Simulation summary

1. silicon diffusing along a symmetric Σ3 (111)[1-10] tilt boundary in FCC iridium: GGA-PBEsol (remark: the same calculation in r2SCAN missed its lab check) migration barrier of the pair of substitutional Si and a vacancy on Ir sites (along [1-10]) 1.86 eV, migration barrier of the pair of substitutional Si and a vacancy on Ir sites (along [11-2]) 1.86 eV